Simulation summary

When gaseous MoEtCl⁻ (sextet, rearranged, anion of: chloro(ethyl)molybdenum) is calculated with B2GP-PLYP-D3(BJ)//ωB97X-D3(BJ), the quartet-state electronic energy with respect to the sextet state is 0.46 eV.
We ran B2GP-PLYP-D3(BJ)//ωB97X-D3(BJ) on gaseous FeBr (name: iron monobromide) (remark: a ground state's spin is unsure) and found that its quartet-state electronic energy with respect to the sextet state is 0.33 eV.
We ran r2SCAN-D4//ωB97X-D3(BJ) on gaseous CoS2 (name: cobalt disulfide) (remark: the quartet is spin-contaminated, so the true gap may differ much; a ground state's spin is unsure) and found that its quartet-state electronic energy with respect to the sextet state is -0.08 eV.
When gaseous Cr(PF3)⁻ (sextet, anion of: (trifluorophosphine)chromium) is calculated with PBE0-D3(BJ)//ωB97X-D3(BJ) (remark: the quartet is spin-contaminated, so the true gap may differ much), the quartet-state electronic energy with respect to the sextet state is 0.47 eV.
When gaseous FeOCl (name: chlorooxoiron) is calculated with PBE0-D3(BJ)//ωB97X-D3(BJ) (remark: the quartet is spin-contaminated, so the true gap may differ much; a ground state's spin is unsure), the quartet-state electronic energy with respect to the sextet state is 0.31 eV.
We ran ωB97M-V//ωB97X-D3(BJ) on gaseous Mo(C2H4)(CO)⁺ (sextet, cation of: carbonyl(ethylene)molybdenum) (remark: a ground state's spin is unsure) and found that its quartet-state electronic energy with respect to the sextet state is 0.06 eV.
When gaseous CoF2Cl⁺ (sextet, cation of: chlorodifluorocobalt) is calculated with r2SCAN-D4//ωB97X-D3(BJ) (remark: the quartet is spin-contaminated, so the true gap may differ much; a ground state's spin is unsure), the quartet-state electronic energy with respect to the sextet state is 0.07 eV.
We ran PBE0-D3(BJ)//ωB97X-D3(BJ) on gaseous FeCl2(CO)3⁺ (sextet, cation of: tricarbonyldichloroiron) (remark: a ground state's spin is unsure) and found that its quartet-state electronic energy with respect to the sextet state is -0.05 eV.
We ran ωB97M-V//ωB97X-D3(BJ) on gaseous Mo(acac) (name: (acetylacetonato)molybdenum) (remark: the quartet is spin-contaminated, so the true gap may differ much; a ground state's spin is unsure) and found that its quartet-state electronic energy with respect to the sextet state is 0.13 eV.
When gaseous Mo(CO)(PF3)⁺ (sextet, cation of: carbonyl(trifluorophosphine)molybdenum) is calculated with ωB97M-V//ωB97X-D3(BJ) (remark: a ground state's spin is unsure), the quartet-state electronic energy with respect to the sextet state is 0.13 eV.
We ran ωB97M-V//ωB97X-D3(BJ) on gaseous Fe(OH) (name: hydroxoiron) (remark: the quartet is spin-contaminated, so the true gap may differ much; a ground state's spin is unsure) and found that its quartet-state electronic energy with respect to the sextet state is -0.06 eV.
We ran PBE0-D3(BJ)//ωB97X-D3(BJ) on gaseous Mo(PH3)⁻ (sextet, anion of: (phosphine)molybdenum) (remark: the quartet is spin-contaminated, so the true gap may differ much; the ion is at best metastable) and found that its quartet-state electronic energy with respect to the sextet state is 0.37 eV.